At the MACE-MPA-0 (machine-learned potential) level, CdCuO2 (space group R3m, No. 160) (uniaxial strain ε = +1% along [0001]) shows a total energy per atom referenced to zero strain of 0.548 meV per atom and a σ (uniaxial, tension positive) of 1.238 GPa.
According to PBE, cubic strontium titanate (space group Pm-3m, No. 221) ((001) in-plane biaxial strain of -4.5%, no out-of-plane cell relaxation) has a total energy per atom referenced to zero strain of 75.69 meV per atom and an avg. in-plane stress (+ = tension) of -24.47 GPa.
At the PET-OMat-S (machine-learned potential) level, Zr3PtS8 (space group R-3m, No. 166) (-3% (11-20) biaxial strain) shows a total energy per atom referenced to zero strain of 10.84 meV per atom and an avg. in-plane stress (+ = tension) of -2.666 GPa.
According to PET-OMat-S (machine-learned potential), Na2Be3S4 (space group P-6m2, No. 187) (+2.4% (0001) biaxial strain) has a total energy per atom referenced to zero strain of 10.62 meV per atom and an avg. in-plane stress (+ = tension) of 3.303 GPa.
According to PBEsol, orthorhombic perovskite barium titanate ((001) in-plane biaxial strain of +3%, no out-of-plane cell relaxation) has a total energy per atom referenced to zero strain of 23.50 meV per atom and an avg. in-plane stress (+ = tension) of 9.475 GPa.
At the LDA level, Hf2TiS6 (space group C2/m, No. 12) (-1% (001) biaxial strain) shows a total energy per atom referenced to zero strain of 2.387 meV per atom and an avg. in-plane stress (+ = tension) of -1.980 GPa.
According to r2SCAN, Ti3TaNb4Ru8 (space group P4mm, No. 99) (+1% (100) biaxial strain) (remark: doubtful) has a total energy per atom referenced to zero strain of 3.736 meV per atom.
According to GFN1-xTB (tight binding), In3P2As (space group P3m1) (-1.5% biaxial strain in the (0001) plane) has a total energy per atom referenced to zero strain of 4.093 meV per atom and an avg. in-plane stress (+ = tension) of -1.637 GPa.
At the r2SCAN level, K3NaCr2O8 (space group P-3m1) (+1% uniaxial strain along [0001]) shows a total energy per atom referenced to zero strain of 0.272 meV per atom and a σ (uniaxial, tension positive) of 0.750 GPa.
According to PET-OMAD-S (machine-learned potential), SrBaHf2O6 (space group P4/mmm) (-1.5% uniaxial strain along [110]) has a total energy per atom referenced to zero strain of 2.336 meV per atom and a σ (uniaxial, tension positive) of -3.572 GPa.
At the EAM (force field) level, TiW2 (space group Cmmm, No. 65) (+1.5% (001) biaxial strain) shows a total energy per atom referenced to zero strain of 9.569 meV per atom and an avg. in-plane stress (+ = tension) of 6.072 GPa.
At the PET-OMat-S (machine-learned potential) level, Li2VCrO4 (space group C2/m, No. 12) (uniaxial strain ε = -1.5% along [001]) shows a total energy per atom referenced to zero strain of 1.445 meV per atom and a σ (uniaxial, tension positive) of -3.329 GPa.
At the PET-OMat-S (machine-learned potential) level, strontium gallium tantalate (space group I4/m, No. 87) (ε = -3% along [001], all other strain components zero) shows a total energy per atom referenced to zero strain of 10.41 meV per atom and a σ (uniaxial, tension positive) of -9.239 GPa.
At the GFN1-xTB (tight binding) level, CuPt-ordered In0.5Al0.5P (-1.2% (0001) biaxial strain) shows a total energy per atom referenced to zero strain of 2.924 meV per atom and an avg. in-plane stress (+ = tension) of -1.666 GPa.
According to PBEsol, hexagonal WO3 (space group P6/mmm) (-2% biaxial strain in the (10-10) plane) has a total energy per atom referenced to zero strain of 21.42 meV per atom and an avg. in-plane stress (+ = tension) of -11.12 GPa.
At the CHGNet 0.3.0+D3(BJ) (machine-learned potential) level, BiTaTe4 (space group Pmn2_1, No. 31) (-0.8% (001) biaxial strain) shows a total energy per atom referenced to zero strain of 0.151 meV per atom and an avg. in-plane stress (+ = tension) of -0.152 GPa.
At the LAK level, wurtzite InAs (space group P63mc) (+3% biaxial strain in the (0001) plane) shows a total energy per atom referenced to zero strain of 18.95 meV per atom and an avg. in-plane stress (+ = tension) of 3.304 GPa.
At the MACE-MPA-0+D3(BJ) (machine-learned potential) level, bismuth oxyselenide (space group I4/mmm, No. 139) (uniaxial strain ε = +4.5% along [001]) shows a total energy per atom referenced to zero strain of 12.16 meV per atom and a σ (uniaxial, tension positive) of 4.535 GPa.
According to MACE-MPA-0 (machine-learned potential), In3AsSb2 (space group Imm2, No. 44) (uniaxial strain ε = -1.5% along [100]) has a total energy per atom referenced to zero strain of 1.235 meV per atom and a σ (uniaxial, tension positive) of -0.783 GPa.
At the EAM (force field) level, TiMo (space group Cmmm, No. 65) (ε = +1% along [010], all other strain components zero) (remark: doubtful: it relaxed to a cell whose proportions differ from the given one's by over 8%) shows a total energy per atom referenced to zero strain of 1.434 meV per atom and a σ (uniaxial, tension positive) of 2.750 GPa.
According to CHGNet 0.3.0 (machine-learned potential), TiBiFe2O6 (space group R3, No. 146) (+3% (0001) biaxial strain) has a total energy per atom referenced to zero strain of 13.66 meV per atom and an avg. in-plane stress (+ = tension) of 6.018 GPa.
According to PBEsol, CuAu-ordered Ga0.5Al0.5N (space group P-4m2, No. 115) ((110) in-plane biaxial strain of +3%, no out-of-plane cell relaxation) has a total energy per atom referenced to zero strain of 24.43 meV per atom and an avg. in-plane stress (+ = tension) of 11.42 GPa.
According to PBE, Ba2SrTi3O9 (space group Cmmm, No. 65) (uniaxial strain ε = +2.4% along [100]) has a total energy per atom referenced to zero strain of 5.819 meV per atom and a σ (uniaxial, tension positive) of 6.195 GPa.
According to SevenNet-0 (machine-learned potential), MnZnSb2O7 (space group C2, No. 5) (ε = +1.6% along [010], all other strain components zero) has a total energy per atom referenced to zero strain of 0.844 meV per atom and a σ (uniaxial, tension positive) of 1.121 GPa.